Simulation summary

r²SCAN gives As2 Be1 Ge1 [P4_12_12] a volume of 20.9 Å³ per atom.

r²SCAN gives Sc3Se3S [I4132] a volume of 22.0 Å³ per atom.

r²SCAN predicts that N1 Y2 [R-3m] has a volume of 21.2 Å³ per atom.

HSE predicts that Ruddlesden–Popper SrNd2Al2O7 has a volume of 11.6 Å³ per atom.